Simulation summary

Formula, Case, Theory, Remark, Result
gaseous VF3, name: vanadium trifluoride, binary-encounter-Bethe (BEB) theory on Hartree-Fock orbitals with an ωB97M-V threshold, not checked against measurements; Hartree-Fock's electronic state may differ from DFT's, 12 eV total electron ionisation (EI) cross-section 0.0275 Å²; 15 eV total electron ionisation (EI) cross-section 0.0912 Å²; 20 eV total electron ionisation (EI) cross-section 0.618 Å²; 30 eV total electron ionisation (EI) cross-section 2.37 Å²; 50 eV total electron ionisation (EI) cross-section 4.28 Å²; 70 eV total electron ionisation (EI) cross-section 5.17 Å²
"vacancy-compensated Bi-doped ZrO2 in the antipolar Pbca structure, 12.5% Bi on cation sites, 3.12% V_O on O sites", "0 GPa, Zr28Bi4O62 quasirandom supercell, single configuration", r²SCAN+rVV10, -, effective coordination number of bismuth 5.9; mean interatomic distance from Bi to its bonded neighbors 2.307 Å; effective coordination number of zirconium 6.6; mean interatomic distance from Zr to its bonded neighbors 2.145 Å; effective coordination number of oxygen 3.3; mean interatomic distance from O to its bonded neighbors 2.155 Å